First-principles data

amorphous In-Ga-Zn oxide (In:Ga:Zn = 2:1:2), O atom (bonded to 3 In; 3.08 Å from the defect) at interstitial H (charge +1; as a hydroxyl; nearest metals In at 2.5 Å, In at 2.7 Å, In at 2.8 Å, Zn at 2.8 Å and In at 2.9 Å) | HSE06 on r²SCAN geometries (remark: such values missed their lab check; a learned potential made the glass; includes a lasting rearrangement of the glass; the sign means little, as η is near 1) | quadrupole coupling C_Q of ¹⁷O 4.45 MHz
isolated H⁰–Nb⁰ atom pair, spin treatment: unrestricted, state: lowest found | scalar-relativistic r²SCAN | net number of unpaired spins (0.05 Å apart) 6 | net number of unpaired spins (0.07 Å apart) 6 | net number of unpaired spins (0.1 Å apart) 6 | net number of unpaired spins (0.125 Å apart) 6 | net number of unpaired spins (0.15 Å apart) 6 | net number of unpaired spins (0.2 Å apart) 6
HfSiO4 (I41/amd), interstitial H, charge +1 | r2SCAN (remark: such values missed their lab check) | initial-state O 1s binding-energy shift from the perfect crystal (one atom 2.9 Å from the defect's centre, the higher in value of 2 sorts there) 0.58 eV | initial-state O 1s binding-energy shift from the perfect crystal (one atom 3.3 Å from the defect's centre) 0.31 eV | initial-state O 1s binding-energy shift from the perfect crystal (one atom 3.4 Å from the defect's centre) 0.50 eV | initial-state O 1s binding-energy shift from the perfect crystal (one atom 4.3 Å from the defect's centre) 0.51 eV
GaN (P63mc) with Ge on 6.25% of the N sites (2.7×10²¹ cm⁻³), periodic array of neutral dopants, at the undoped r2SCAN lattice, no spin-orbit coupling | TASK on r²SCAN geometries (remark: not checked against measurements; the valence band edge is ill-defined) | theoretical mean energy of the lowest majority-spin impurity band in the gap (above the valence band edge) 0.15 eV | theoretical bottom of the lowest majority-spin impurity band in the gap (above the valence band edge) -0.53 eV | theoretical top of the lowest majority-spin impurity band in the gap (above the valence band edge) 0.70 eV | filling of the lowest majority-spin impurity band in the gap 100 % | share on Ge of the lowest majority-spin impurity band in the gap 29 % | share on Ge's neighbors of the lowest majority-spin impurity band in the gap 29 %
OH-terminated a-WO3 (4.1 OH/nm²) as a model for tungsten native oxide, reaction SiMe2(NMe2)2 → SiMe2(NMe2)* + NMe2* (SiMe2(NMe2)2 = bis(dimethylamino)dimethylsilane), lateral cell area 1.46 nm², under 10 Pa of gas | transition-state theory on r²SCAN+rVV10 (remark: this method missed its lab check on sticking probabilities; one patch of a glass that a learned potential made; the product can fall back, so it assumes a further step that takes 1 s; with estimated vibrations) | log10 of the net rate per site in s⁻¹, ignoring competing reactions (150 °C) 1.6 | log10 of the net rate per site in s⁻¹, ignoring competing reactions (250 °C) -1.5 | log10 of the net rate per site in s⁻¹, ignoring competing reactions (350 °C) -3.9 | log10 of the net rate per site in s⁻¹, ignoring competing reactions (450 °C) -5.7
bare W(110) surface, reaction Hf(MeCp)2Me(OMe) → C14H19HfO* + H* (by C-H scission; Hf(MeCp)2Me(OMe) = methoxo(methyl)bis(methylcyclopentadienyl)hafnium) at a full inhibitor layer of butanal (bound by butanal → C4H7O* + ½ H2; 4.0 per nm²), 1.48 nm² periodic slab model | r²SCAN+rVV10 (remark: not checked against measurements; a product has no bond to the surface, and might desorb) | reaction energy (from the separated reactants to the adsorbed products) 0.25 eV
gas-phase reaction Al(CH3CH(CH2)CH3)2F → Al(CH3CH(CH2)CH3)(CH3)F + CH3CHCH2 | rev-vdW-DF2//PBE0-D3(BJ) (remark: not checked against measurements) | reaction enthalpy at 298 K 72.4 kJ/mol
bare TiN(100), WF6 adsorbed, 1.16 nm² cell, gas at 10 Pa | transition-state theory on optB88-vdW//r²SCAN+rVV10 (remark: not checked against measurements) | log10 of the equilibrium fractional coverage by the intact molecule, ignoring reactions (250 °C) 0.0
gas-phase reaction Ni(dmamp)2 + NH3 → Ni(NH2)(dmamp) + Hdmamp, dmamp: 1-dimethylamino-2-methyl-2-propoxo | ωB97M-V//PBE0-D3(BJ) (remark: not checked against measurements; a ground state's spin is unsure) | reaction enthalpy at 298 K 118.5 kJ/mol | Gibbs energy of reaction at 298 K and 1 bar 89 kJ/mol | Gibbs energy of reaction at 500 K and 1 bar 69 kJ/mol | Gibbs energy of reaction at 700 K and 1 bar 49 kJ/mol
the reaction Mo(C6H6)2(g) + 3 (CH3)2NNH2(g) → Mo(s) + 3 CH3NCH2(g) + 9/2 C2H4(g) + 3 HCN(g) | RPBE//rev-vdW-DF2 (remark: this method missed its lab check, putting depositions too far uphill) | electronic reaction energy 2.89 eV | reaction free energy with each gas at 1 bar (200 °C) -3.40 eV | reaction free energy with each gas at 1 bar (300 °C) -4.55 eV | reaction free energy with each gas at 1 bar (400 °C) -5.71 eV
diamond cubic Si, C-vacancy complex, charge -1, spin 1/2, about Cs symmetry, nucleus: Si with 4 Si at 2.36 Å, 5.91 Å from the atom with the most spin, mean of 2 alike | r²SCAN on HSE06 geometries | net spin on the atom (in its Voronoi cell) 0.016 electrons
gaseous SnCl2(NEtMe), name: dichloro(ethylmethylamido)tin | binary-encounter-Bethe (BEB) theory on Hartree-Fock orbitals with an ωB97M-V threshold (remark: not checked against measurements) | electron-impact ionization rate coefficient (Maxwellian electrons, kT = 2 eV) 6e-16 m³/s | electron-impact ionization rate coefficient (Maxwellian electrons, kT = 3 eV) 4.6e-15 m³/s | electron-impact ionization rate coefficient (Maxwellian electrons, kT = 5 eV) 2.9e-14 m³/s | electron-impact ionization rate coefficient (Maxwellian electrons, kT = 10 eV) 1.4e-13 m³/s
C (Fd-3m), Ru on C's site, neutral, 1e20 defects/cm³ | r²SCAN + T-matrix and Boltzmann transport (remark: this method missed its lab check) | mean phonon-defect scattering rate from the mass change alone (4 THz) 3.8 ns⁻¹ | mean phonon-defect scattering rate from the mass change alone (6 THz) 50 ns⁻¹ | mean phonon-defect scattering rate from the mass change alone (8 THz) 750 ns⁻¹ | mean phonon-defect scattering rate from the mass change alone (12 THz) 130 ns⁻¹ | mean phonon-defect scattering rate from the mass change alone (16 THz) 63 ns⁻¹ | mean phonon-defect scattering rate from the mass change alone (24 THz) 76 ns⁻¹
InCl3 on freestanding 1L-MoS2, non-dissociative adsorption, θ = 0.72 nm⁻² | r²SCAN+rVV10 | deformation energy of the surface 0.01 eV | deformation energy of the adsorbate 0.16 eV | interaction energy of the deformed adsorbate and surface -0.96 eV | nonlocal dispersion term of the adsorption energy -0.38 eV | zero-point energy change on adsorption 0.01 eV | highest harmonic wavenumber of the adsorbate 367 cm-1
amorphous HfO2 film surface with an areal OH density of 6.7/nm², reaction O-H* + HfCp2Cl2 → O-Hf(C5H5)Cl2* + CpH (HfCp2Cl2 = dichlorobis(cyclopentadienyl)hafnium) at a full inhibitor layer of acetylacetone (enol) (bound by Hacac + OH* → C5H7O2* + H2O; 3.3 per nm²), 1.19 nm² periodic slab model | optB88-vdW//r²SCAN+rVV10 (remark: not checked against measurements; from a constrained structure, not a true saddle; one patch of a glass that a learned potential made) | transition-state energy (relative to the separated reactants) 3.09 eV | activation barrier (from the adsorbed state) 4.02 eV | shift of the transition-state energy by the inhibitor (inhibited less uninhibited surface, each at its best site) 3.82 eV
diffusion of the Si vacancy along the coincidence interface of C54 TiSi2(001) with two sheets of graphene, matched at 1:4 surface cells, rotated by 0.1°, graphene strained by -2.8% and -3.4%, with a the shortest axis and c the longest | RPBE+D4 (remark: the same calculation in r2SCAN missed its lab check; an idealized interface; its dispersion energy is unsure) | migration barrier (along [110]) 1.08 eV | migration barrier (in the plane, perpendicular to [110]) 1.08 eV | migration barrier in the easiest direction minus the bulk's 0.51 eV | migration barrier in the easiest direction minus the bulk's, plus the segregation energy -1.71 eV
otherwise H-passivated Si(110) surface, reaction B2H6(g) → BH3* + BH3(g) (dissociative adsorption) at two bonded surface atoms (bare Ge and bare Ge), 1.25 nm² simulation cell | r²SCAN+rVV10 (remark: the saddle covers only part of the step) | B-Ge distance at the transition state (a bond that the reaction forms) 2.25 Å | B-B distance at the transition state (a bond that the reaction breaks) 1.92 Å | B-H distance at the transition state (a bond that the reaction breaks, shorter of two) 1.27 Å | B-H distance at the transition state (a bond that the reaction breaks, longer of two) 1.82 Å | lower bound on the transition state's imaginary frequency 485 cm-1
the gas-phase dissociative electron attachment e⁻ + Me-amd → CH3NC(CH3)N⁻ + CH3, parent molecule: the neutral radical of the N,N'-dimethylacetamidinato ligand | CCSD(T)//ωB97X-D3(BJ) (remark: not checked against measurements) | thermochemical threshold energy at 0 K 1.31 eV
molecular H2 at an interstitial site in a-In-Zn-O (In:Zn atomic ratio 2:1), mean over near-void sites | DD-PBE0 + transition-state theory with r²SCAN prefactors (remark: a learned potential made the glass; not checked against measurements; only 4 of 8 sites gave a value) | log10 of the lowest-barrier hop's rate per second (charge 0, from one H on metal and a hydroxyl to H2, at 100 °C) 4.6 | log10 of the lowest-barrier hop's rate per second (charge 0, from one H on metal and a hydroxyl to H2, at 250 °C) 7.1 | log10 of the lowest-barrier hop's rate per second (charge 0, from one H on metal and a hydroxyl to H2, at 400 °C) 8.4
α-cristobalite SiO2(101) with 4.9 OCH3 per nm², reaction OMe* + BuSH → SBu* + MeOH (BuSH = butanethiol), 1.63 nm² cell, gas at 10 Pa | transition-state theory on optB88-vdW//r²SCAN+rVV10 (remark: not checked against measurements) | Arrhenius activation energy of desorption of the gaseous product (250 °C) 0.36 eV | log10 of the rate constant of desorption of the gaseous product in s⁻¹ (250 °C) 12.1
molecular O2 at an interstitial site in a-Ga-Zn-O (Ga:Zn atomic ratio 1:5), EF at CBM, vs. O2(g), site bordering a void, molecular O2 with S = 1 for q = 0, one O without metal bonds, the other with O–Zn bond length 2.38 Å | DD-PBE0 (remark: a learned potential made the glass; not checked against measurements, and a related check on crystals missed; without dispersion; one site in one model; includes a lasting rearrangement of the glass) | formation energy (charge -2) -2.28 eV
reaction Rh(CH2CHCH2)3(g) + 9/2 N2H4(g) → Rh(s) + 9 HCN(g) + 12 H2(g) | rev-vdW-DF2 (remark: this method missed its lab check, putting depositions too far uphill) | electronic reaction energy 9.92 eV | reaction free energy with each gas at 1 bar (200 °C) -3.38 eV | reaction free energy with each gas at 1 bar (300 °C) -5.50 eV | reaction free energy with each gas at 1 bar (400 °C) -7.66 eV
wurtzite GaN (P6_3mc), O atom occupying a N lattice site next to a vacancy on the Ga sublattice, ground-state configuration in each charge state | r2SCAN (remark: the spin is unsure; not checked against measurements) | relaxation volume (charge 0) 1.4 Å³ | slope of the formation energy with tensile biaxial strain in the (001) plane (charge 0) -51 meV/% | slope of the formation energy with tensile strain under uniaxial stress along [100] (charge 0, minimum over orientations) -32 meV/% | slope of the formation energy with tensile strain under uniaxial stress along [100] (charge 0, maximum over orientations) 13 meV/%
the gas-phase dissociation RhCp(CO)(N2) → RhCp(N2) + CO | r²SCAN-D4//ωB97X-D3(BJ) (remark: not checked against measurements; a ground state's spin is unsure) | bond dissociation energy at 0 K 2.44 eV
surface dissociation step AlH(CH3)2Cl* + * → Al(CH3)2Cl* + H* on Al/Ni-terminated NiAl(110) | r²SCAN+rVV10//rev-vdW-DF2 (remark: this method puts whole depositions too far uphill) | reaction energy (each species adsorbed separately) -0.89 eV
SiC (P63mc), single Shockley stacking fault (3,1) on (0001), 4H polytype, Zhdanov numbers counted towards the Si face | r2SCAN | expansion normal to the fault 0.001 Å | step in an electron's potential energy across the fault (going towards the cation face) -0.002 eV
reaction CNH* → NH* + C* on Si-terminated ZrSi2(021) (axes c < a < b) | optB88-vdW//rev-vdW-DF2 (remark: the same calculation in rev-vdW-DF2 missed its lab check) | activation barrier from the adsorbed reactant 0.81 eV
gas-phase ion-pair formation e⁻ + Ru(Me-amd) → Ru⁺ + Me-amd⁻ + e⁻, Me-amd: N,N'-dimethylacetamidinato | ωB97M-V//ωB97X-D3(BJ) (remark: not checked against measurements; a ground state's spin is unsure; an atom's spin-orbit lowering may be too small) | thermochemical threshold energy at 0 K 8.17 eV
amorphous InGaZnO4 quenched at 270 K/ps, O atom (bonded to 1 In and 2 Ga; 3.47 Å from the defect) at interstitial H (charge -1; as H on metal; nearest metals In at 1.8 Å, Zn at 2.0 Å, Zn at 2.5 Å, Ga at 3.2 Å and Zn at 3.2 Å) | LAK on r²SCAN geometries (remark: such values missed their lab check; a learned potential made the glass; usually not the lowest form at this charge; includes a lasting rearrangement of the glass; the sign means little, as η is near 1) | quadrupole coupling C_Q of ¹⁷O -4.16 MHz
the gas-phase dissociative electron attachment e⁻ + WO(NMe2)2 → WO(NMe2) + NMe2⁻ | r²SCAN-D4//ωB97X-D3(BJ) (remark: not checked against measurements) | thermochemical threshold energy at 0 K 3.58 eV
acid hydrolysis of the Si–N bond in the silicon nitride cluster model SiF3-NHSiH3 by H3O⁺ in aqueous solution, 3 added explicit waters, c(etchant) = 1 mol/L, along the associative path | ωB97M-V/SMD//B3LYP-D4 (remark: this method missed its lab check; the change with temperature is unreliable; probably too high, as the hydronium must stay beside the bond; ωB97M-V's Si-N barriers are far below those from measured etch rates) | Gibbs energy barrier at 80 °C (largest rise from the reactants or any minimum reached first) 64.6 kJ/mol | log10 of the Eyring rate per bond in s⁻¹ (80 °C, 1 mol/L of etchant) 3.3 | Gibbs energy barrier at 160 °C (largest rise from the reactants or any minimum reached first) 81.3 kJ/mol | log10 of the Eyring rate per bond in s⁻¹ (160 °C, 1 mol/L of etchant) 3.1
splitting of the adsorbed acetylacetonate complex RuO(acac) into surface-bound Ru(acac) and O species on Ru(10-15), acac: acetylacetonate | RPBE//rev-vdW-DF2 (remark: this method puts whole depositions too far uphill) | reaction energy (each species adsorbed separately) -0.35 eV